{"formula": "the gas-phase ligand exchange GaF3 + GeH4 → GaHF2 + GeH3F", "xc": "ωB97X-D3(BJ)", "length of the newly formed Ga–H bond in the first product [Å]": 1.54, "Ga-H Mayer BO (bond formed, product 1)": 0.97, "charge on Ga in the first product from Hirshfeld population analysis [e]": 0.68, "new Ge–F bond length in the second product [Å]": 1.75, "MBO(Ge–F) for the new bond in the second product": 0.92, "Hirshfeld partial charge q(Ge) in the second product [e]": 0.41}